Formula & Symmetry & Method & Formation energy from the elements [eV per atom] \\
\hline
La2PdO4 & Cmce & r²SCAN & -2.8 \\